Simulation summary

According to rSCAN, AlTiB4 (P6/mmm) (superlattice with a 1 + 1 repeat) has a density of states N(E) averaged over approximately EF ± 0.4 eV of 0.228 states/eV per atom.